MnCl3 (C2/m, no. 12) / r2SCAN+U+rVV10 / formation energy per atom: -1.3 eV/atom
bracewellite (CrO2H) / r2SCAN+rVV10 / formation energy per atom: -2.0 eV/atom [expt.: Cr2O3(H2O) (phase not stated): formation enthalpy -360 kcal/mol (298 K)]
LaLiTe2 (P3m1, no. 156) / DFT (r2SCAN) / formation energy per atom: -1.6 eV/atom
Na2Li5Cu2Cl11 (P-1) / DFT (r2SCAN) / formation energy per atom: -1.6 eV/atom
Ni2Co2MgLa (Imm2, no. 44) / DFT (r2SCAN) / formation energy per atom: -0.1 eV/atom
TiAgNaF6 (P-31c, no. 163) / DFT (r2SCAN) / formation energy per atom: -3.0 eV/atom
Rb2LuCl5 (C2/m) / DFT (PBE) / formation energy per atom: -2.2 eV/atom
Cu4Er3Si4 (Immm, no. 71) / DFT (PBE) / formation energy per atom: -0.6 eV/atom
Hg2Ag2BaO4 (P4/nbm, no. 125) / r2SCAN+rVV10 / formation energy per atom: -1.0 eV/atom
ScTc3C (Pm-3m) / DFT (r2SCAN) / formation energy per atom: -0.1 eV/atom
OsW2Nb (P4_2/mmc, no. 131) / DFT (r2SCAN) / formation energy per atom: -0.1 eV/atom
SrLiP (Pnma, no. 62) / DFT (r2SCAN) / formation energy per atom: -1.1 eV/atom
KOH (P4/nmm, no. 129) / DFT (r2SCAN) / formation energy per atom: -1.4 eV/atom [expt.: KOH (monoclinic, P21/m): formation enthalpy -424.7 kJ/mol (298.15 K)]
2H delafossite AlAuO2 / DFT (r2SCAN) / formation energy per atom: -2.1 eV/atom
W2YCsO8 (P-3m1, no. 164) / hybrid DFT (HSE06) / formation energy per atom: -2.6 eV/atom
CrMnZnO4 (P4_3, no. 78) / DFT (r2SCAN) / formation energy per atom: -2.1 eV/atom
HgAu2Se2 (P41212) / r2SCAN+rVV10 / formation energy per atom: -0.1 eV/atom
Pd2CeAs2 (I4/mmm, no. 139) / DFT (r2SCAN) / formation energy per atom: -0.9 eV/atom
IrLaKH5 (P4/nmm, no. 129) / DFT (r2SCAN) / formation energy per atom: -0.6 eV/atom
Ti3Li3Cl14 (P1, no. 1) / r2SCAN+rVV10 / formation energy per atom: -2.0 eV/atom
SnRb2O3 (Cmc2_1, no. 36) / DFT (PBE) / formation energy per atom: -1.6 eV/atom
Re3V (Pm-3n, no. 223) / DFT (r2SCAN) / formation energy per atom: 0.0 eV/atom
LuS2 (P21/c) / DFT (PBE) / formation energy per atom: -1.6 eV/atom
SnNi2Lu2 (P4/mbm, no. 127) / DFT (r2SCAN) / formation energy per atom: -0.6 eV/atom